{"formula": "Zn2SnSiN4", "sg": "Pmn21", "case": "Bi substituting for Si, 1 in 4", "xc": "DFT (r2SCAN)", "cell spin magnetic moment [μB]": 0.926, "largest single-site spin moment (m_max) [μB]": 0.180}